Calculated properties

a-Al$_{2}$O$_{3}$ (7.2 OH/nm²), reaction OH* + iPrOH → OiPr* + H2O (iPrOH = isopropanol), 1.11 nm² cell
functional: r2SCAN+rVV10
remark: one patch of a glass that a learned potential made; the slab has a lower form
newly formed Al-O bond length in the product: 1.72 angstrom